We ran r²SCAN+rVV10 on Be,O-codoped wurtzite GaN with 2.08% of the cation sites occupied by Be and 2.08% of the anion sites by O (σ = 0, single SQS configuration, Ga47BeN47O) and found that its calculated density is 6.094 g/cm3, its effective polar phonon frequency perpendicular to the c axis is 545 cm^-1 and its effective polar phonon frequency (∥ c) is 531 cm^-1.
We ran DFT-r2SCAN on an O atom (bonded to 2 Ga and 1 Zn; 2.74 Å from the defect) at an O vacancy (charge 0; the missing O was bonded to 1 In and 2 Ga; nearest metals In at 1.4 Å, Ga at 2.0 Å, Ga at 2.5 Å, Zn at 3.5 Å and Ga at 3.5 Å) in non-crystalline In–Ga–Zn oxide with [In]:[Ga]:[Zn] = 2:3:1 (remark: such values missed their lab check; a learned potential made the glass) and found that its ¹⁷O quadrupolar coupling constant C_Q is 4.54 MHz and its quadrupolar asymmetry is 0.67.
We ran DFT-r2SCAN on an O atom (bonded to 2 In and 1 Zn; to 3 In and 1 Zn without the defect; 3.99 Å from the defect) at an O vacancy holding one H (charge +1; as H on metal; the missing O was bonded to 4 In and 1 Zn; nearest metals Zn at 1.9 Å, In at 2.4 Å, In at 2.6 Å, In at 2.8 Å and In at 2.8 Å) in amorphous In-Zn mixed oxide with a molar In-to-Zn ratio of 5:1 (remark: such values missed their lab check; a learned potential made the glass) and found that its ¹⁷O quadrupolar coupling constant C_Q is 4.18 MHz and its quadrupolar asymmetry is 0.61.
When a Si substitutional on In in indium phosphide (net charge +1 per defect, number density 1 x 10^20/cm^3, scattering by free charge carriers excluded) is calculated with HSE06 (partly with r²SCAN force constants) + T-matrix and Boltzmann transport (remark: the same calculation in r2SCAN missed its lab check on dopants that give free carriers; the defect's scattering is probably a little low), the lattice thermal conductivity (T = 300 K, boundary mean free path Λ_b = 20 nm) is 3.91 W/(m·K), the lattice thermal conductivity (T = 300 K, boundary mean free path Λ_b = 100 nm) is 8.91 W/(m·K) and the lattice thermal conductivity (T = 300 K, boundary mean free path Λ_b = 1000 nm) is 19.5 W/(m·K).
We ran DFT-r2SCAN on an O vacancy holding one H in amorphous Sn-Zn oxide (Sn:Zn = 1:2) (charge +1, with H bonded to Sn at 1.82 Å, Sn at 2.18 Å, and 2.67 Å from the nearest O) (remark: a learned potential made the glass; this method's wavenumbers just missed their lab check) and found that its highest hydrogen mode frequency, harmonic is 1468 cm^-1 and its q_Bader(H) is -0.44 e.
When Cu at an interstitial site in beta-molybdenum disilicide (P6222) is calculated with r²SCAN with HSE06 band edges + a hydrogenic model with r²SCAN's band mass (remark: an unsure finite-size correction; a lower state may be missing; less sure for a partly filled d or f shell; this method missed its lab check), the (+/0) thermodynamic transition level above the valence band edge is 0.54 eV and the (+/0) thermodynamic transition level below the conduction band edge is 0.00 eV.
When an ordered monolayer of the phosphonic acid C11H25O4P (R-PO(OH)2 → RPO3H* + H*, R = 11-hydroxyundecyl, H* on a surface anion) on unmodified HfO2(001) in the monoclinic phase is calculated with optB88-vdW on rev-vdW-DF2 geometries (remark: this kind of calculation missed its lab check; at one density or more, includes a rearrangement of the surface; at one density or more, protons moved, so the layer isn't quite the equation's product), the grafting density that minimizes the energy per molecule (candidates 2.53 and 3.79) is 2.53 molecules/nm².
We ran CCSD(T)//ωB97X-D3(BJ) on the electron-impact fragmentation of PCl2 gas into the cation PCl⁺ and the atomic anion Cl⁻ (remark: not checked against measurements) and found that its thermochemical threshold at 0 K is 8.88 eV.
When a polar Pca2_1 Hf0.5Zr0.5O2(001) slab between the (111) faces of two tungsten electrodes shorted together (sharp-interface monodomain model, 8 cation planes, ordered alloy supercell, W (bcc, Im-3m) strained to the film's in-plane cell, cubic fluorite reference for P) is calculated with TASK on r²SCAN+rVV10 geometries (remark: the same calculation in r2SCAN+rVV10 missed its lab check; the electrode is strained by up to 6.7%; includes any change in the interface's bonding), the change in electron barrier height on polarisation reversal (pointing away from the electrode minus towards it) is -0.71 eV.
We ran DFT-r2SCAN on O at an interstitial site neighboring a substitutional Se atom in silicon (total spin moment of 1 μB in the +1 charge state and 0 μB in the 0 charge state) (remark: this method missed its lab check) and found that its (+/0) thermodynamic transition level above the valence band edge is 0.63 eV and its (+/0) thermodynamic transition level below the conduction band edge is 0.15 eV.
We ran r²SCAN on r²SCAN+rVV10 geometries on a freestanding (211)-oriented antipolar Pbca Hf0.5Zr0.5O2 thin film with a thickness of 5 cation layers (Miller indices referred to a 10.0 × 5.2 × 5.1 Å cell, alternating Hf and Zr planes, 4 H2O adsorbed per 90 Å² cell on each surface) (remark: not checked against measurements) and found that its energy with respect to the bulk monoclinic (P21/c) phase and isolated H2O at 0 K is 137.8 meV per cation and its parent bulk phase energy with the monoclinic (P21/c) bulk set to zero is 40.9 meV per cation.
We ran r²SCAN+rVV10 on EtOH adsorbed on bare anatase TiO2(101) (molecular adsorption, coverage 0.86 nm⁻²) and found that its E_ads (negative for stable adsorption) is -1.23 eV.
We ran r²SCAN+rVV10//rev-vdW-DF2 on the reaction (CH3)2NNH2* → CH3N(CH3)NH* + H* on Hf/N-terminated HfN(100) (remark: not checked against measurements; the program warned about an electronic state) and found that its reaction energy at infinite separation of the adsorbed species is -1.16 eV.
We ran r²SCAN+rVV10//rev-vdW-DF2 on the reaction WCp2* + H* → W(Cp)* + CpH* on W(110) (remark: this method puts whole depositions too far uphill) and found that its reaction energy at infinite separation of the adsorbed species is 0.78 eV.
When the splitting of SiClCH3* into CH3* and SiCl* on the TaSi2(10-12) surface with silicon as the outermost layer is calculated with harmonic transition-state theory on optB88-vdW//rev-vdW-DF2 (remark: the same calculation in rev-vdW-DF2 missed its lab check on barriers; a lower path, on which other bonds change too, may exist), the log10 k_fwd (s⁻¹) at 200 °C is -1.1, the log10 k_fwd (s⁻¹) at 300 °C is 1.4, the log10 k_fwd (s⁻¹) at 400 °C is 3.1 and the log10 k_b (s⁻¹ per site, unit coverages) at 300 °C is 0.0.
We ran r²SCAN-D4//ωB97X-D3(BJ) on the dissociation of SiH(OH) into Si(OH) and H in the gas phase (remark: not checked against measurements) and found that its ΔE_diss(0 K) is 3.01 eV.
We ran r²SCAN+rVV10 on monoclinic (P21/c) Hf0.5Zr0.5O2 with Y on 3.12% of the cation sites, Sc on 3.12% of the cation sites and compensating vacancies on 1.56% of the O sites (stress-free, one quasi-random Hf15Zr15YScO63 cell) (remark: not checked against measurements) and found that its Hill bulk modulus, B_H is 179 GPa and its Hill-averaged shear modulus is 96 GPa.
When water-solvated GeH2F-GeH3 (reactant state, dash marks the bond to be attacked) is calculated with B3LYP-D4/C-PCM, the distance between the central Ge and the leaving Ge is 2.436 Å.
When Al-site S in the Σ5 (210)/[001] symmetric tilt GB of NiAl with the CsCl structure (solute coverage 5.45 atoms/nm²) is calculated with DFT-r2SCAN, the smallest distance between an sulfur atom and any nickel atom is 2.20 Å, the sulfur solute charge by Bader partitioning is -0.64 e and the GB expansion along the plane normal, referenced to the clean GB is -0.07 Å.
We ran DD-PBE0 on HSE06 geometries on a Si vacancy defect neighboring a Zr substitutional on Si in α-quartz silica (charge -1, spin 1/2, about C1 symmetry, nucleus: Si with 4 O at 1.59 to 1.71 Å, 2.43 Å from the atom with the most spin) and found that its Voronoi atomic spin population ρ is 0.003 electrons.
When the gas-phase dissociation SiMe2(OSiH3)⁺ → SiMe2 + SiH3O⁺ (rearranged) is calculated with ωB97M-V//ωB97X-D3(BJ) (remark: not checked against measurements), the dissociation energy at 0 K is 4.60 eV.
When an O atom (neighbours Ga at 1.96 Å (which has 5 O), Zn at 2.04 Å (4 O), Zn at 2.10 Å (5 O), In at 2.17 Å (6 O); 2.57 Å from the defect) at interstitial H (charge 0; as H on metal; nearest metals Zn at 1.7 Å, Zn at 1.8 Å, Ga at 2.9 Å, Zn at 3.4 Å and Zn at 3.5 Å) in a-InGaZnO4 obtained at a quenching rate of 3 K ps⁻¹ is calculated with LAK on r²SCAN geometries (remark: a learned potential made the glass; this form is never the stable one in HSE06), the atomic s spin population ρ_s in the PAW sphere is 0.002 electrons and the α minus β p-electron population in the atom's PAW sphere is 0.059 electrons.
We ran r²SCAN+rVV10//rev-vdW-DF2 on the surface reaction SiF2I2(ads) → SiF2I(ads) + I(ads) on C49-TiSi2(021) with Si termination (lattice parameters a < c < b) (remark: not checked against measurements; a pose with a barely broken bond is lower) and found that its reaction energy at infinite separation of the adsorbed species is -1.58 eV.
We ran PBE0-D3(BJ)//ωB97X-D3(BJ) on the gas-phase dissociation nHexNH2 → CH3CH2CH2CH2CH2CH2 + NH2 (parent molecule: hexylamine) (remark: not checked against measurements) and found that its ΔE_diss(0 K) is 3.51 eV.